Calculated properties

In the lab, LiYF4 (I41/a) shows a band gap of 10.3 eV (scheelite, single crystal) and an optical gap of 10.7 eV (single crystal, reflection spectra). We ran QSGW with the vertex on scheelite LiYF4 and found that its band gap by QSGW with the vertex is 14.24 eV and its least direct gap by QSGW with the vertex is 14.24 eV.